Computed values

| Crystal | Symmetry | System | Functional | Remark | Result |
|---|---|---|---|---|---|
| W2Cu3Co3 | Amm2 | - | PBE | doubtful: it includes the strain energy of another functional's geometry | formation energy per atom 0.2 eV atom⁻¹ |
| wurtzite Si0.5Ge0.5 | P63mc | - | optB88-vdW | - | energy difference ΔE with respect to the Cm phase 24.46 meV/atom |
| Bi2Te3 | - | 2D slab, both in-plane lattice constants changed by +1% | PBEsol | - | total energy per atom referenced to zero strain 1.391 meV/atom; average in-plane stress (tensile positive) 0.687 N/m |
| InGa3Te2Se2 | P3m1 | - | r2SCAN+D3(BJ)-ATM | - | calculated minimum direct band gap 0.601 eV |